DFT results

* bare Cu(110), surface Cu atom (bonded to 7 Cu, and to C and Al of the adsorbate; 0.1 Å above the adsorbate-free surface's top heavy atom; one of 2 alike) beside the adsorbed product of the step AlMe3 → AlMe2* + Me*, coverage 0.93 per nm²: r2SCAN ΔSCF on r2SCAN+rVV10 geometries (remark: its lab check passed, but had no case like this; the product may have lower forms) core-level Cu 2p3/2 binding energy (from the Fermi level, calibrated to one measured line) 932.73 eV, core-level Cu 2p3/2 binding-energy shift (relative to the substrate's own line) -0.07 eV, initial-state part of the Cu 2p3/2 shift (relative to the substrate's own line) -0.20 eV, final-state (screening) part of the Cu 2p3/2 shift (relative to the substrate's own line) 0.13 eV
* H-terminated Si(100)-(2×1) (one H per dimer atom) after addition of 1.7 HF per nm², recoil ejection of H from the surface, H knocked outward at 0° to the surface normal, no atom higher, 1 H-Si bond to the substrate, 1.18 nm² supercell at 0 K: r2SCAN molecular dynamics (remark: this method missed its lab check on differences between elements' cohesive energies; from the kinematics of one elastic head-on hit from behind, so not a sputtering threshold) minimum He ion energy to give the threshold recoil 5.60 eV, minimum Ne ion energy to give the threshold recoil 19.9 eV, minimum Ar ion energy to give the threshold recoil 37.5 eV, minimum Kr ion energy to give the threshold recoil 76.7 eV, minimum Xe ion energy to give the threshold recoil 119 eV, minimum electron energy to give the threshold recoil 1.65 keV